Calculations on Li3Sb (110) [Fm-3m] covered by VP (10-10) [P6_3/mmc] with r²SCAN+rVV10 yield a shortest interatomic distance across the interface of 2.39 angstrom and an interfacial dipole energy of 1.35 eV.

Calculations on NbN on 3C-SiC (110) with r²SCAN with HSE06 band edges (remark: this method failed its lab check) yield an n-SBH of 0.40 eV and a p-SBH of 1.82 eV.

Calculations on PbSe (100) [Fm-3m] covered by W (100) [Im-3m] with r²SCAN+rVV10 (remark: this method failed a lab check: work of separation) yield a separation work of 2.64 J/m2.

Calculations on Ti5Si3 on 3C-SiC (110) with r2SCAN yield a specific interfacial energy of 2.03 J/m2.

Calculations on a film of MgO (100) [Fm-3m] on InN (11-20) [P6_3mc] with r²SCAN+rVV10 with HSE06 band edges (remark: this method missed its lab check) yield a valence-band offset (MgO minus InN) of -0.94 eV and a conduction-band offset (MgO minus InN) of 5.07 eV. Measurements on the interface of MgO with InN find a valence band offset of 1.59 eV (in size, MgO(111) on InN, photoemission) and a conduction band offset of 5.54 eV (in size, MgO(111) on InN, photoemission).

Calculations on a film of MgO (100) [Fm-3m] on LaYO3 (100) [Pnma] with r²SCAN+rVV10 with HSE06 band edges yield a valence-band offset (MgO minus LaYO3) of 0.30 eV and a conduction-band offset (MgO minus LaYO3) of 0.63 eV.

With r²SCAN+rVV10, we obtain for Pm-3m LaPd3(100) on I-4 Cu2ZnGeTe4(001) (remark: this method failed a lab check: work of separation) a separation work of 2.36 J/m2.

Calculations on TaSi2 on GaN (0001) with r²SCAN with HSE06 band edges (remark: this method failed its lab check) yield an n-SBH of 0.25 eV and a p-SBH of 2.90 eV.

With r²SCAN+rVV10 with HSE06 band edges, we obtain for a film of InSiTe3 (0001) [P-31m] on NaHoS2 (0001) [R-3m] (remark: 4f levels left out) a valence-band offset (InSiTe3 minus NaHoS2) of -0.51 eV and a conduction-band offset (InSiTe3 minus NaHoS2) of -2.75 eV.

With r²SCAN+rVV10, we obtain for the Ni (111)–NiSi (011) (MnP type) interface (remark: this method failed its lab check) an ideal work of separation (W_sep) of 3.75 J/m2, a Wad (capped at 2γ_metal) of 3.75 J/m2 and a wetting angle of 59 deg.

Calculations on a film of BaS (100) [Fm-3m] on La2SiO5 (010) [P2_1/c] with r²SCAN+rVV10 with HSE06 band edges yield a valence-band offset (BaS minus La2SiO5) of 1.61 eV and a conduction-band offset (BaS minus La2SiO5) of -1.57 eV.

With r²SCAN+rVV10, we obtain for a film of ZnSnP2 (110) [I-42d] on AlInP2 (100) [P-4m2] [zincblende (110)] (remark: not checked against measurements) a valence-band offset (ZnSnP2 minus AlInP2) of 0.31 eV and a conduction-band offset (ZnSnP2 minus AlInP2) of -0.20 eV.